Calculated properties

With HSE06 on r2SCAN+rVV10 geometries, we obtain for Ca-substituted perovskite SrTiO3 (5 Ca on Sr sites per 8 formula units) (one quasi-random structure, cell and atomic positions fully optimized) (remark: not checked against measurements; the perovskite cell's tilts and polarity may come from its cation order) an energy with respect to 0.375 SrTiO3 + 0.625 CaTiO3 in their perovskite phases of 59.0 meV per formula unit.